Computed values

Ga on Mo's site in free-standing monolayer 2H-MoS2
functional: HSE06
remark: a charge is only barely stable
ground-state charge for electron chemical potential at midgap: 0.00 e
stable charge state, max.: 1 e
minimum stable charge state: -2 e

Fe interstitial inside the layer of free-standing monolayer 2H-WS2
functional: rev-vdW-DF2
remark: a further charge may be stable
ground-state charge for electron chemical potential at midgap: 0.00 e